First-principles data

At the r²SCAN on HSE06 geometries level, the divacancy in cubic diamond (C) (charge -1, spin 1/2, about Cs symmetry, nucleus: C with 4 C at 1.54 to 1.55 Å, 5.3 Å from the atom with the most spin, mean of 2 alike) (remark: may be spin-contaminated; in a test radical the isotropic part was over 25% off the all-electron value) shows an isotropic ¹³C hyperfine coupling a of -29.2 MHz and an axial ¹³C hyperfine coupling b (A∥ = a + 2b) of -3.96 MHz.